Calculated properties

cubic CuBC₄N₄ in No. 215, (111) plane strained biaxially by -2.4% / N12 / elastic strain energy: 3.388 meV per atom / mean biaxial stress (tension positive): -1.363 GPa
rhombohedral CsBrF₆ in No. 166, (11-20) in-plane biaxial strain of +2.25%, no out-of-plane cell relaxation / r2SCAN+D4 / elastic strain energy: 1.687 meV per atom / mean biaxial stress (tension positive): 0.604 GPa
3R delafossite YCuO₂, applied [11-20]–[1-100] shear of +1.5% / DFT (LDA) / elastic strain energy: 0.705 meV per atom / tangential stress: 0.937 GPa
monoclinic BaIn₂TeSe₃ in No. 5, (100) in-plane biaxial strain of -3%, no out-of-plane cell relaxation / DFT-PBEsol / elastic strain energy: 11.91 meV per atom / mean biaxial stress (tension positive): -2.183 GPa
anatase-type TaNO, (001) in-plane biaxial strain of -4.5%, no out-of-plane cell relaxation / DFT-r2SCAN / elastic strain energy: 114.6 meV per atom / mean biaxial stress (tension positive): -33.41 GPa
monoclinic In₂C₃N₆ in No. 12, [100] axis strained uniaxially by +3% / r2SCAN+D4 / elastic strain energy: 1.910 meV per atom / σ (uniaxial, tension positive): 1.712 GPa
triclinic WMo₂ in No. 2, (010) plane strained biaxially by -1.5% / EAM (force field) / elastic strain energy: 11.14 meV per atom / mean biaxial stress (tension positive): -7.675 GPa
rhombohedral H₃SBr in No. 160, [1-100] axis strained uniaxially by -3% / rVV10 (remark: doubtful: it relaxed to a cell whose proportions differ from the given one's by over 8%) / elastic strain energy: 0.933 meV per atom / σ (uniaxial, tension positive): -0.628 GPa
trigonal TiWVC₃ in No. 156, (10-10) plane strained biaxially by -1% / PET-OMAD-S (machine-learned potential) / elastic strain energy: 3.112 meV per atom / mean biaxial stress (tension positive): -5.184 GPa
trigonal Mg₃ZnO₄ in No. 156, [0001] axis strained uniaxially by -2% / PET-MAD-S 1.6 (machine-learned potential) / elastic strain energy: 2.250 meV per atom / σ (uniaxial, tension positive): -3.016 GPa
trigonal SrRu₂O₆ in No. 162, applied [1-100]–[0001] shear of +2.25% / DFT-r2SCAN / elastic strain energy: 0.835 meV per atom / tangential stress: 0.878 GPa
2H-MoTe2 in P63/mmc, -1.5% uniaxial strain along [1-100], other dimensions held / DFT (LDA) / elastic strain energy: 2.506 meV per atom / σ (uniaxial, tension positive): -2.216 GPa
tetragonal KNbO₃, [001] axis strained uniaxially by -3% / PET-MAD-S 1.6 (machine-learned potential) / elastic strain energy: 3.763 meV per atom / σ (uniaxial, tension positive): -3.487 GPa
Ta₃AlC₂ MAX phase, [0001] axis strained uniaxially by +0.5% / PET-OMAD-S (machine-learned potential) / elastic strain energy: 0.242 meV per atom / σ (uniaxial, tension positive): 1.235 GPa
orthorhombic Mg₄YSc₃Ir₂ in No. 38, (010) plane strained biaxially by -0.75% / DFT-HSE06 / elastic strain energy: 0.610 meV per atom / mean biaxial stress (tension positive): -0.601 GPa
cubic Fr₂AgAsCl₆ in No. 225, (001) plane strained biaxially by +2.4% / PBEsol+SOC / elastic strain energy: 4.053 meV per atom / mean biaxial stress (tension positive): 0.944 GPa
trigonal YSc₃In₂N₆ in No. 156, (10-10) plane strained biaxially by +3% / DFT-PBEsol / elastic strain energy: 25.89 meV per atom / mean biaxial stress (tension positive): 10.78 GPa
tetragonal HfThCl₈ in No. 119, (110) in-plane biaxial strain of +1.5%, no out-of-plane cell relaxation / DFT-r2SCAN / elastic strain energy: 2.983 meV per atom / mean biaxial stress (tension positive): 1.210 GPa
tetragonal SrMg₂InSn in No. 107, applied [110]–[001] shear of +3.6% / PET-OMAD-S (machine-learned potential) / elastic strain energy: 2.996 meV per atom / tangential stress: 0.965 GPa
orthorhombic SrCaPt₂Ga in No. 44, (010) plane strained biaxially by -1% / SevenNet-0 (machine-learned potential) / elastic strain energy: 1.039 meV per atom / mean biaxial stress (tension positive): -0.731 GPa
trigonal MgHgZnSe₃ in No. 156, (11-20) plane strained biaxially by -3% / AM05 / elastic strain energy: 12.17 meV per atom / mean biaxial stress (tension positive): -2.435 GPa
orthorhombic Ba₃SrHf₄O₁₂ in No. 38, (001) in-plane biaxial strain of +3.6%, no out-of-plane cell relaxation / PET-MAD-S 1.6 (machine-learned potential) / elastic strain energy: 40.27 meV per atom / mean biaxial stress (tension positive): 11.72 GPa
rhombohedral Pb₃Sn₂Se₄Te in No. 160, applied [0001]–[1-100] shear of +6.75% / PET-MAD-S 1.6 (machine-learned potential) / elastic strain energy: 14.79 meV per atom / tangential stress: 2.343 GPa
rhombohedral SrHfO₃ in No. 148, (0001) in-plane biaxial strain of +2%, no out-of-plane cell relaxation / PET-OMAD-S (machine-learned potential) / elastic strain energy: 12.37 meV per atom / mean biaxial stress (tension positive): 6.579 GPa